Task: estimate the ωB97M-V//ωB97X-D3(BJ) result for the gas-phase dissociation BuPO3H2⁺ (rearranged) → CH3CHCH2CH2P(O)(OH)2 + H⁺ (parent molecule: butylphosphonic acid) (remark: not checked against measurements).
Answer: D(0 K) 9.09 eV

Task: estimate the DFT (r2SCAN) result for interstitial-type H defect near the interface of a monoclinic HfO2(001) layer on non-crystalline SiO2 (in monoclinic HfO2, 5.6 Å from interface 2, bonded to 1 O in the +1 charge state and to 3 Hf in the -1 charge state) (remark: one site in one model; the H stays a proton, with its electrons on the stack's own atoms; its depth differs with its charge; the same calculation in HSE06 missed its lab check).
Answer: effective correlation energy U_eff at charge state 0 -2.73 eV

Q: What does PBE0-D3(BJ) give for gaseous Mg(acac)2(CO) (acac: acetylacetonato)?
A: The coordination bond length Mg-O, central atom to ligand is 1.949 Å, the coordination bond length Mg-C, central atom to ligand is 2.943 Å, the central Mg atomic charge from intrinsic atomic orbitals is 1.65 e and the Bader partial charge on the Mg centre is 1.77 e.

Task: estimate the rev-vdW-DF2 result for BiI3-type vanadium(III) bromide (remark: open d shells are described poorly without a U).
Answer: d_min(Br-V) 2.530 Å

Q: What does DFT (r2SCAN) give for an In atom (bonded to 5 O; 3.55 Å from the defect) at interstitial H (charge -1; as a hydroxyl; nearest metals Zn at 2.3 Å, Ga at 2.3 Å, In at 2.6 Å, Ga at 2.7 Å and Ga at 3.2 Å) in amorphous InGaZnO4 (remark: not checked against measurements; a learned potential made the glass; it may ionize in a larger cell; metals trap two of the electrons, and in HSE06 such forms are almost never as stable as charge +1; includes a lasting rearrangement of the glass; without the cell's charged background, about 0.2 eV higher per unit of positive charge; with the core hole its sign may differ)?
A: The initial-state contribution to the In 1s binding energy shift from the average over In atoms in the defect-free film is 0.14 eV and the initial-state contribution to the In 1s binding energy shift, referenced to the same atom with no defect present is -0.25 eV.

Q: What does LAK give for tetragonal CaRh2Ge2 (I4/mmm) (at the r2SCAN equilibrium geometry)?
A: The a-axis ρ₀λ figure of merit in the constant-mean-free-path approximation is 21.6 ×10⁻¹⁶ Ω m², the resistivity–mean free path product for transport along c, constant-λ approximation is 14.2 ×10⁻¹⁶ Ω m² and the product of bulk resistivity and electron mean free path ρ_0λ (constant λ, conductivity averaged over directions) is 18.4 ×10⁻¹⁶ Ω m².

Task: estimate the r2SCAN+rVV10 with PBEsol's Born charges and ε∞ result for Ce-alloyed anatase TiO2 with 1 Ce on the Ti sublattice per 16 formula units (stress-free, space group C2, the ideal anatase cell's axes a ≤ b, single domain at 0 K and fixed strain) (remark: this method missed its lab check; the cell is polar, so this may be a frozen ferroelectric's response).
Answer: ⟨ε_s⟩ 61.4, static dielectric constant ε_0 in the a direction 76.0, static dielectric tensor component ε_bb 76.0 and static permittivity ε_c 32.2

Q: What does r2SCAN+rVV10//PBE0-D3(BJ) give for the gas-phase reaction CHCCHCCHCHO → CHCCHCCH + HCO (remark: not checked against measurements)?
A: The ΔH_298K of reaction is 279.5 kJ/mol.

Task: estimate the r2SCAN ΔSCF on r2SCAN+rVV10 geometries result for an S atom (in C2H5S, which has no bond to the surface; bonded to C) of the adsorbed product of the step OH* + EtSH → SEt* + H2O on MgO(111) (hydroxylated, bridging OH: 13.1 nm⁻²) (adsorbate coverage of 1.09 per nm²) (remark: not checked against measurements; the product may have lower forms).
Answer: ΔE_B(S 2p3/2) relative to S bound to H and C in C₂H₅SH(g) -5.13 eV, initial-state part of the S 2p3/2 shift (relative to S bonded to H and C in gaseous EtSH) -3.29 eV and final-state (screening) part of the S 2p3/2 shift (relative to S bonded to H and C in gaseous EtSH) -1.84 eV

Q: What does DD-RSH-CAM give for interstitial Si (Si(i)) in cubic indium phosphide (F-43m) (remark: a lower state may be missing; the guest may have taken a host atom's site; a further charge may be stable; this method missed its lab check)?
A: The q_min (lowest stable charge state) is 0.00 e.

Q: What does ωB97M-V//ωB97X-D3(BJ) give for the gas-phase dissociative ionization e⁻ + Si(nPr)(OMe)3 → Si(OMe)3 + nPr⁺ (rearranged) + 2 e⁻ (remark: not checked against measurements)?
A: The 0 K thermochemical limit for the reaction is 11.16 eV.

Task: estimate the optB88-vdW//rev-vdW-DF2 result for the reaction SiH2Cl2* → SiH2Cl* + Cl* on Co/Si-terminated CoSi(100) precovered with 8.5 Cl per nm² (surface cell area 1.17 nm²) (remark: the same calculation in rev-vdW-DF2 missed its lab check on clean surfaces' barriers; the surface itself rearranges; the layer rearranges into a higher form than its reference, and a lower one may exist).
Answer: reverse reaction barrier with respect to separately adsorbed products 1.46 eV

Q: What does PW6B95-D3(BJ)//ωB97X-D3(BJ) give for the pre-reactive complex for the protonolysis reaction AlH(CH3)2 + N2H4 → Al(NH2NH)(CH3)2 + H2 in the gas phase (2S+1 = 1) (remark: not checked against measurements)?
A: The enthalpy change from the free reactants at 298 K is -107.6 kJ/mol.

Q: What does DFT (r2SCAN) give for cubic tantalum (Im-3m) (relaxed (112)[-1-11] shear, constant hydrostatic P = 8 GPa, stress and strain measured from the pressurized state) (remark: past the first instability in r2SCAN)?
A: The lowest phonon frequency on a small supercell's q-grid at shear strain γ = 17.5% (zone-center acoustic modes omitted, negative for an unstable mode) is -0.77 THz.

Task: estimate the LAK on r2SCAN geometries result for a Zn atom (neighbours O at 1.90, 1.92, 2.07 and 2.11 Å; nearest metal In at 3.08 Å; 4.74 Å from the defect) at an O vacancy holding two H (charge +1; as two H on metals; the missing O was bonded to 1 In and 3 Zn; nearest metals Zn at 2.0 Å, Zn at 2.1 Å, In at 2.2 Å, Zn at 2.8 Å and Zn at 3.3 Å) in amorphous multicomponent oxide with In, Ga and Zn cations in a mole ratio of 3:1:1 (remark: a learned potential made the glass; the structure isn't a minimum in HSE06; this form is never the stable one in HSE06).
Answer: s contribution to the local spin moment in the PAW sphere -0.002 electrons, p-electron spin moment of the atom within its PAW sphere 0.002 electrons and l = 2 spin population in the atom's PAW augmentation sphere 0.012 electrons

Q: What does optB88-vdW//r2SCAN+rVV10 give for HfCl4 adsorbed on a full inhibitor layer of benzenethiol (bound by PhSH + NH2* → C6H5S* + NH3; 3.4 per nm²) on non-crystalline Si3N4 with 4.3 surface NH2 and 4.3 surface NH per square nanometer (1.16 nm² supercell) (remark: not checked against measurements; one patch of a glass that a learned potential made; the slab has a lower form)?
A: The molecular adsorption energy, E(surface + molecule) − E(surface) − E(molecule) is -0.59 eV.

Task: estimate the rev-vdW-DF2//r2SCAN+rVV10 result for the etch step (*O)SiF3 + H(g) → *OH + SiF3(g) (H• breaking the last Si-O back bond, from the O side; once the site has reacted with 2 HF) on α-cristobalite SiO2(101) slab terminated with F at an areal density of 4.9 nm⁻² (1.63 nm² surface cell) (remark: not checked against measurements; a better way to the gas may need less).
Answer: desorption energy E_des of the volatile product 0.46 eV

Q: What does PBEsol ΔSCF on r2SCAN+rVV10 geometries give for an O atom (in C5MoO5; bonded to C; one of 5 alike) of reacted Mo(CO)6 (split into C5MoO5 (on Co and Si) and CO (on Co)) on bare CoSi2(111), ending in a Si-Co-Si trilayer (coverage 0.91 per nm²) (remark: its lab check passed, but had no case like this; other products may be lower; a charge-transfer final state, so the main line may lie higher)?
A: The E_B(O 1s) (E_F = 0, calibrated to one experimental line) is 532.56 eV.

Task: estimate the DD-PBE0 result for the O-site N dopant in amorphous InGaZnO (In/Ga/Zn = 5/1/6) (original O-site coordination: Ga, Zn and In at 1.82, 1.85 and 2.06 Å, respectively) (remark: a learned potential made the glass; not checked against measurements, and a related check on crystals missed; one site in one model).
Answer: E_CBM - E(-/+) 0.78 eV and E(-/+) - E_VBM 1.94 eV

Q: What does r2SCAN on HSE06 geometries give for antisite Al on the N sublattice (Al(N)) in wurtzite aluminum nitride (P63mc) (charge -1, spin 1/2, about Cs symmetry, nucleus: N with 4 Al at 1.84 to 1.90 Å, 3.21 Å from the atom with the most spin, mean of 2 alike)?
A: The quadrupolar coupling constant C_Q for nitrogen-14 is -0.83 MHz and the spin density integrated over the atom's Voronoi cell is 0.014 electrons.

Task: estimate the DFT (r2SCAN) result for an extra Sb atom in OSG (SiCOH) in which one quarter of the bridges are CH2 (in the -1 charge state, mean over the most stable site of each cell) (remark: the glass is a bond-switching model).
Answer: Bader charge of Sb 0.06 e and net spin magnetization 0 μB

Q: What does r2SCAN on r2SCAN+rVV10 geometries give for a surface Zn atom (bonded to 3 O, and to C of the adsorbate; 1.1 Å below the adsorbate-free surface's top heavy atom) beside reacted GaMe3 (split into C2H6Ga (on O) and CH3 (on Zn)) on hydroxylated wurtzite ZnO(0001), with 5.6 bridging OH per nm² (coverage 0.92 per nm²) (remark: the slab has an unscreened polarization field; other products may be lower)?
A: The Zn Bader charge (ground state) is 1.11 e and the atoms-in-molecules (AIM) charge on Zn with the core vacancy present and its charge counted is 1.69 e.

Task: estimate the HISS result for Au substituting for Ga (Au(Ga)) in wurtzite gallium nitride (μ_tot(q = -1) = 1 μB, μ_tot(q = -2) = 0 μB) (remark: such values missed their lab check).
Answer: luminescence band width at 0 K for capture of an electron by the defect with charge -1 0.36 eV and emission linewidth at 0 K for hole capture by the -2 charge state 0.37 eV

Task: estimate the PBE0-D3(BJ)/SMD//B3LYP-D4 with 12 explicit outer waters result for [SbF4(H2O)]⁻ + F⁻ = [SbF5]²⁻ + H2O (aqueous) (remark: the same calculation in ωB97M-V/SMD missed its lab check; the method's mean absolute error on like measurements is 2.2 log units).
Answer: base-10 logarithm of the binding constant K at 25 °C -3.8